{"formula": "clean (111) facet of Cu", "case": "reaction [C2H3O2]* + Hf(NMe2)4 → NMe2* + [C2H3O2]Hf(NMe2)3* (Hf(NMe2)4 = tetrakis(dimethylamido)hafnium) at a full inhibitor layer of acetic acid (bound by AcOH → C2H3O2* + ½ H2; 6.7 per nm²), less one molecule per cell,, 1.48 nm² supercell", "xc": "r2SCAN+rVV10", "Bader partial charge on the reacting Cu atom in the transition-state structure [e]": 0.24, "Bader partial charge on the reacting O atom in the transition-state structure [e]": -1.30, "Bader partial charge on the reacting Hf atom in the transition-state structure [e]": 2.57, "Bader partial charge on the reacting N atom in the transition-state structure [e]": -1.06}
{"formula": "Cu₂O(100) model of the Cu native oxide, with 5.6 bridging OH sites per nm²", "case": "reaction [C2H5O]* + HfCl4 → Cl* + [C2H5O]HfCl3 at a full inhibitor layer of ethanol (bound by EtOH + OH* → C2H5O* + H2O; 5.6 per nm²), 1.43 nm² supercell", "xc": "r2SCAN+rVV10", "remark": "an unconfirmed saddle", "Bader partial charge on the reacting Cu atom in the transition-state structure [e]": 0.60, "Bader partial charge on the reacting O atom in the transition-state structure [e]": -1.14, "Bader partial charge on the reacting Hf atom in the transition-state structure [e]": 2.38, "Bader partial charge on the reacting Cl atom in the transition-state structure [e]": -0.62}